Computed values

formula  symmetry  functional  formation energy [eV/atom]
BaCuSb  P63/mmc, No. 194  r2SCAN  -0.84